{"compound": "rock-salt MgSe", "space_group": "Fm-3m", "system": "(001) surface, 16.3 Å film", "method": "PW91", "CBM depth below vacuum [eV]": 3.25}
{"compound": "Sb4S3Te3", "system": "neutral Te vacancy (6-fold site) in a sheet, 20-atom cell", "method": "DFT-PBE", "CBM depth below vacuum [eV]": 4.50}
{"compound": "orthorhombic NbTi3Si2Ge2", "space_group": "Pmmm", "method": "MS2", "density of states N(E) averaged over approximately E_F ± 0.4 eV [states/eV per atom]": 0.549}
{"compound": "4H-PbI2", "method": "DFT (LDA)", "m_h* (harmonic average over directions) [mₑ]": 1.032}
{"compound": "InBPAs", "space_group": "P3m1", "system": "(11-20) surface, 3.7 Å film", "method": "revPBE", "ionization potential (IP) [eV]": 5.10}
{"compound": "trigonal HfSSe", "space_group": "P3m1", "system": "two-dimensional crystal, 4L", "method": "PBE+D3(BJ)", "ionization potential (IP) [eV]": 5.67}
{"compound": "β-NaBH4", "space_group": "P42/nmc", "method": "DFT-r2SCAN", "calculated bandgap [eV]": 6.74}
{"compound": "trigonal Li2SnF6(10-10)", "space_group": "P-31m", "system": "d_slab = 8.7 Å", "method": "DFT-HSE06", "ionization potential (IP) [eV]": 10.58}
{"compound": "cubic Zn4SeS3", "space_group": "P-43m", "system": "Mg on the Zn site (Mg_Zn), 1 out of 16", "method": "DFT-PBEsol", "lattice constant a [angstrom]": 5.446, "⟨d_NN⟩ (dopant site, 4-fold coordination) [angstrom]": 2.448, "relative change in volume per atom [%]": 0.975}
{"compound": "rhombohedral InGaSe2", "space_group": "R3m", "system": "two-dimensional crystal, 4L", "method": "PBE+D3(BJ)", "average nearest-neighbor distance ⟨d_NN⟩ [angstrom]": 2.572, "z_max − z_min of the atomic positions [angstrom]": 29.56, "mean interlayer d-spacing [angstrom]": 8.147}
{"compound": "monoclinic Ba3TaTi2O9", "space_group": "P2/m", "system": "Bi on the Ti site (Bi_Ti), 1 out of 4", "method": "DFT-PBEsol", "remark": "doubtful", "substitutional energy [eV]": 6.45}
{"compound": "tetragonal Ir2ZnB2(101)", "space_group": "I4/mmm", "system": "d_slab = 11.6 Å", "method": "vdW-DF", "E_vac − E_F [eV]": 4.08}
{"compound": "rhombohedral ZrWC2", "space_group": "R-3m", "system": "neutral O in an interstitial position (O_i), 28 atoms/cell", "method": "RPBE", "density of states N(E) averaged over approximately E_F ± 0.4 eV [states/eV per atom]": 0.291}
{"compound": "SnGe2Te3", "space_group": "Cm", "method": "PET-OMAD-S (machine-learned potential)", "formation energy per atom [eV atom⁻¹]": -0.16}
{"compound": "rhombohedral CdZnSeTe(11-20)", "space_group": "R3m", "system": "d_slab = 4.3 Å", "method": "DFT-r2SCAN", "average nearest-neighbor distance ⟨d_NN⟩ [angstrom]": 2.485, "slab thickness between the outermost nuclei [angstrom]": 2.635, "min. internuclear distance [angstrom]": 2.393}
{"compound": "hexagonal Si3As3N(0001)", "space_group": "P63/m", "system": "d_slab = 3.8 Å", "method": "PET-MAD-S 1.6 (machine-learned potential)", "surface formation energy [J m⁻²]": 0.09}